Computed values

LDA predicts that the (105) face of Pd₂Zn [I4/mmm] has a surface energy per unit area of 1.94 J/m².
r2SCAN predicts that the (11-21) surface of MgSi12C12 [P3m1] (remark: may be polar) has a surface energy per unit area of 3.07 J/m².
r2SCAN gives the (21-30) surface of Zn2ScAlO5 [P63/mmc] a surface energy per unit area of 1.30 J/m².
r2SCAN gives the (10-11) surface of Co4Ge3Sb6Te3 [R-3] (no spin) a surface energy per unit area of 0.80 J/m².
r2SCAN gives the (100) face of orthorhombic AgSCN a surface energy per unit area of 0.11 J/m².
r2SCAN gives the (201) face of Rb₄Hf₄Ge₃O₁₆ [Pba2] (remark: may be polar) a surface energy per unit area of 0.75 J/m².
r2SCAN predicts that the (112) face of MgGe₃P₂ [I4̄m2] has a surface energy per unit area of 0.84 J/m².
r2SCAN predicts that the (101) face of Li₂Zr₃Pt₂AuIn₃ [I4̄m2] (remark: may be polar) has a surface energy per unit area of 1.63 J/m².